Computed values

We ran PBEsol on Sr4ZnCdAs4 in Cm and found that its atomic volume is 27 Å3/atom.
When Co2NiSi6 in P-3m1 is calculated with rSCAN, the atomic volume is 13 Å3/atom.